Tantalum substituting for carbon (TaC) in Si₂CN₄ [No. 41] was studied in HSE06, where its Ta–N nearest-neighbour bond length for charge -3 equals 1.82 Å and its Ta displacement from the ideal lattice site, charge state -3 equals 1.28 Å.